Simulation summary

| formula | space group | theory | remark | formation enthalpy [eV atom⁻¹] |
|---|---|---|---|---|
| monoclinic Y2Sc3InN6 | Cm | rev-vdW-DF2 | doubtful: it includes the strain energy of another functional's geometry | -1.6 |
| petedunnite (CaZnSi2O6) | C2/c | PBEsol | - | -2.7 |
| orthorhombic Rb6Cl5Br | Cmmm | PBEsol | - | -1.9 |
| trigonal Au3Bi2 | P-3m1 | r2SCAN | doubtful: it includes the strain energy of another functional's geometry | 0.1 |